DFT results

Crystal & Case & Theory & Remark & Energy of the transition state less that on the clean surface, both relative to the gas [eV] \\
\hline
step SiH$_{2}$Cl$_{2}$* → SiH$_{2}$Cl* + Cl* on Cp-precovered NiSi(111) (Ni/Si termination, 1.9 Cp nm⁻²) & 1.54 nm² of surface per periodic cell & RPBE//rev-vdW-DF2 & getting through the layer probably has a higher barrier; only an estimate, as no saddle converged; the clean surface's cell may differ in width; the clean surface's value is doubtful; it binds differently on the clean surface & -0.29 \\
loss of one H atom from adsorbed CH$_{3}$CH$_{2}$I to the Ru(0001) surface, leaving CH$_{2}$CH$_{2}$I* and H*, at a PF$_{3}$ precoverage of 2.9 per nm² & 1.02 nm² of surface per periodic cell & r2SCAN+rVV10//rev-vdW-DF2 & the same calculation in rev-vdW-DF2 missed its lab check on clean surfaces' barriers; the clean surface's value is doubtful & 0.66 \\
the reaction Rh(acac)(cod)* → Rh(acac)* + cod* on Rh(111) precovered with 7.6 O per nm² & 1.57 nm² cell, acac: acetylacetonate, cod: 1,5-cyclooctadiene & r2SCAN+rVV10//rev-vdW-DF2 & the same calculation in rev-vdW-DF2 missed its lab check on clean surfaces' barriers; the layer has a lower arrangement that the search missed; the layer rearranges into a higher form than its reference, and a lower one may exist; the search may have missed a lower arrangement of the layer; the clean surface's value is doubtful; only an estimate, as no saddle converged; the slab's lower magnetic state isn't used & 1.08 \\
the reaction SiH2I2* → SiHI2* + H* on Co/Si-terminated CoSi(100) precovered with 1.9 (Cp) per nm² & 1.56 nm² cell & rev-vdW-DF2 & this method missed its lab check on clean surfaces' barriers; the clean surface's cell may differ in width; the clean surface's value is doubtful & -0.20 \\
HCOOH(ad) → CHOH(ad) + O(ad) on EtCp/Mo(110) (EtCp precoverage 2.3 × 10¹⁴ cm⁻²) & 1.75 nm² of surface per periodic cell & optB88-vdW//rev-vdW-DF2 & the same calculation in rev-vdW-DF2 missed its lab check on clean surfaces' barriers; the clean surface's cell may differ in width & 0.41 \\
reaction Cu(hfac)(vtms)* → Cu(CF3C(O)CC(CF3)O)(vtms)* + H* on Al-terminated θ-CuAl2(001) precovered with 13.7 H per nm² & 1.83 nm² cell, hfac: hexafluoroacetylacetonate, vtms: vinyltrimethylsilane, SiC5H12 & RPBE//rev-vdW-DF2 & the barrier may be far too high, as the path may not begin at the reactant's lowest pose; the surface itself rearranges; the layer rearranges into a higher form than its reference, and a lower one may exist; may include a further rebuilding of the surface; the clean surface was searched harder than the layer; it binds differently on the clean surface & 2.46 \\
dissociation of adsorbed SiH$_{2}$Cl$_{2}$ into SiHCl$_{2}$* and H* on Ni-terminated δ-Ni$_{2}$Si(100) (lattice parameters b < a < c) bearing 13.4 Si atoms per nm² & 1.05 nm² of surface per periodic cell & RPBE//rev-vdW-DF2 & the surface itself rearranges; it binds differently on the clean surface & 1.86 \\
reaction Ir(EtCp)(chd)* → Ir(chd)* + (EtCp)* on Ir(111) precovered with 5.0 O per nm² & 1.61 nm² cell, chd: 1,3-cyclohexadiene & optB88-vdW//rev-vdW-DF2 & the same calculation in rev-vdW-DF2 missed its lab check on clean surfaces' barriers; DFT didn't follow the whole path; the clean surface's value is doubtful & 0.33 \\
the reaction Si2Cl6* → SiCl2SiCl3* + Cl* on Si-terminated Mo3Si(110) precovered with 3.0 PF3 per nm² & 1.35 nm² cell & r2SCAN+rVV10//rev-vdW-DF2 & the same calculation in rev-vdW-DF2 missed its lab check on clean surfaces' barriers; the layer rearranges into a higher form than its reference, and a lower one may exist; it binds differently on the clean surface; the clean surface's value is doubtful & 0.42 \\
reaction Al(C2H5)3* → Al(C2H5)2* + C2H5* on Al-terminated γ-TiAl(110) precovered with 3.7 N(CH3)2 per nm² & 1.37 nm² of surface per periodic cell & r2SCAN+rVV10//rev-vdW-DF2 & the same calculation in rev-vdW-DF2 missed its lab check on clean surfaces' barriers; the barrier may be far too high, as the path may not begin at the reactant's lowest pose; the layer rearranges into a higher form than its reference, and a lower one may exist; getting through the layer probably has a higher barrier; the slab's lower magnetic state isn't used; it binds differently on the clean surface & 1.35 \\